Q: What does r2SCAN give for boron monoarsenide (#216) (stretched along [221], otherwise unconstrained)?
A: The E_strain at tensile strain ε = 15% is 228.0 meV per atom, the E_strain at tensile strain ε = 17.5% is 288.4 meV per atom and the E_strain at tensile strain ε = 20% is 344.1 meV per atom.

Task: estimate the ωB97M-V//ωB97X-D3(BJ) result for the product complex of the gas-phase ligand exchange Nb(N(CH3)2)5 + Al(CH3)3 → Nb(N(CH3)2)4(CH3) + Al(N(CH3)2)(CH3)2 (S = 0) (remark: not checked against measurements).
Answer: H(298 K) − ΣH(free reactants, 298 K) -93.8 kJ/mol

Q: What does rev-vdW-DF2 give for an ordered monolayer of the thiol C8H18S (R-SH → RS* + ½ H2, R = octyl) on clean ZrN(100) surface (Γ = 3.18 molecules nm⁻², 1/cell)?
A: The number of gauche defects in the chains is 0 per cell, the number of adsorbate–surface bonds averaged over the molecules is 2 per molecule and the mean bonding distance between sulfur in the molecule and zirconium in the surface is 2.75 angstrom.

Task: estimate the r2SCAN+rVV10 result for the reaction Si-O + HBr → Si-Br + H-O of one molecule with one Si-O bond in Si4O5N2 (amorphous) (for one 1.62 Å Si–O bond selected for low transition-state energy, attacked Si coordinated by 2 O and 2 N, leaving O by 2 Si, Si–O–Si angle 132°) (remark: this method missed its lab check on reaction energies; a learned potential made the glass; the attacked bond doesn't fully break).
Answer: Δ_rG at 25 °C and gas partial pressures of 1 bar each 0.74 eV, Δ_rG at 400 °C and gas partial pressures of 1 bar each 1.34 eV and Δ_rG at 900 °C and gas partial pressures of 1 bar each 2.10 eV

Task: estimate the r2SCAN result for an O atom (bonded to 1 Ga and 2 Zn; 3.74 Å from the defect) at interstitial H (charge -1; as H on metal; nearest metals Ga at 1.5 Å, Zn at 2.1 Å, Ga at 2.7 Å, Zn at 2.9 Å and Ga at 3.1 Å) in amorphous Ga-Zn oxide (Ga:Zn = 1:1) (remark: such values missed their lab check; a learned potential made the glass; usually not the lowest form at this charge; includes a lasting rearrangement of the glass).
Answer: ¹⁷O quadrupolar coupling constant C_Q 5.02 MHz and EFG tensor asymmetry 0.16

Q: What does r2SCAN + T-matrix give for substitutional H on the N site in wurtzite gallium(III) nitride (#186) (charge state 0, optimized geometry with off-center H, similar to an interstitial-vacancy complex) (remark: not checked against measurements)?
A: The f_res,min from the phonon scattering phase shifts, sharp or broad resonance is 2.7 THz.

Q: What does rev-vdW-DF2//r2SCAN+rVV10 give for the reaction WCl5 → WCl4* + Cl* (dissociative adsorption) on bare Nb(110) surface (1.23 nm² surface cell) (remark: not checked against measurements; other bonds change too)?
A: The product energy referenced to the separated reactants is -7.94 eV.

Task: estimate the r2SCAN+rVV10 result for one NH3 molecule in amorphous SiOₓ with x = 1.75 (modelled as Si40O70) (at one cell's bottleneck, in a ring of 10 Si and 9 O atoms, centred 1.86 Å from the nearest atom of the undisturbed glass, closest contact H to O 2.09 Å, at the transition state) (remark: the glass is a bond-switching model; a lower path may be missing).
Answer: harmonic vibrational frequency of the guest's highest mode with the glass atoms frozen 3550 cm^-1, rigid-host harmonic frequency ω of guest mode 2 (in descending order of frequency) 3530 cm^-1, 3rd highest harmonic normal-mode frequency of the gas species with the glass network fixed 3420 cm^-1, guest harm. vib. freq. (4th highest, glass fixed) 1640 cm^-1, guest harm. vib. freq. (5th highest, glass fixed) 1630 cm^-1 and guest harm. vib. freq. (6th highest, glass fixed) 1210 cm^-1